Computed values

trigonal Ti3IrCo2 (P-3m1), +3% uniaxial strain along [1-100], other dimensions held by r2SCAN meta-GGA → electronic DOS in a window of about ±0.4 eV centered on the Fermi energy 0.582 states/eV per atom, spin polarization P close to the Fermi level 58.27 %, maximum atom-resolved spin moment 1.570 μB
monoclinic TeAsI (C2/m) by PET-OMat-S+D3(BJ) (machine-learned potential) (remark: without LO-TO splitting) → maximum zone-center phonon frequency (no LO-TO splitting) 213 cm-1
tetragonal Mg7MnO8 (P4/mmm) by r2SCAN meta-GGA → calculated bandgap 1.02 eV
Rb4NaAgLi2Te4 (I-42m) by GGA-PBEsol → E_form -0.91 eV atom⁻¹
cubic NbCo2Ir (Fm-3m) by r2SCAN meta-GGA → mean atomic volume 13.7 Å³ per atom
monoclinic Ba2InSnP (P21/m) by PBEsol0 (remark: doubtful) → calculated lowest direct bandgap 0.942 eV
tetragonal Pd8Te (I4/mmm), +2.25% uniaxial strain along [110] by GFN1-xTB (tight binding) → mean atomic volume 15.7 Å³ per atom
tetragonal Rb3MnCl5 (I4/mcm) by r2SCAN meta-GGA → bulk modulus K 15 GPa
Rh4NiAg5 (P3m1) by r2SCAN+rVV10 → electronic DOS in a window of about ±0.2 eV centered on the Fermi energy 0.810 states/eV per atom, spin polarization P close to the Fermi level -17.65 %, maximum atom-resolved spin moment 0.909 μB
rhombohedral CaRhF6 (R-3m) by GGA-PBEsol → calculated bandgap 0.00 eV
monoclinic LiFeI4 (P2/m), spins alternating (001) planes by vdW-DF-cx → electronic DOS in a window of about ±0.4 eV centered on the Fermi energy 0.820 states/eV per atom
orthorhombic C2H6Cl5TaTe (Cmc21), at 3 GPa by RS-DDH → calculated bandgap 3.24 eV
trigonal Mg5HgS4Se2 (P3m1), -3% biaxial strain in the (11-20) plane by B1WC → threshold energy for strong absorption (10 per micrometer) 4.176 eV, optical reflectance for 589 nm light 15.56 %, refractive index at 589 nm 2.303, k (589 nm) 0.005, refractive index at 193 nm 2.916, k (193 nm) 0.834
Ag2InSbSe4 (Cmme) by HSE06 hybrid DFT (remark: doubtful: it includes the strain energy of another functional's geometry) → E_form -0.30 eV atom⁻¹
trigonal Zn2Hg2SSe3 (P3m1), +0.8% biaxial strain in the (0001) plane by GGA-PBEsol → mean atomic volume 24.9 Å³ per atom
rhombohedral SnSi8C (R3m) by r2SCAN+SOC → mean atomic volume 19.4 Å³ per atom